Computed values

N2SiY3 (space group P63/mmc, #194) by r2SCAN -> V/N 17.5 A^3/atom
(116) Ge2LaNb2 surface (space group I4/mmm, #139) by r2SCAN -> work function 3.69 eV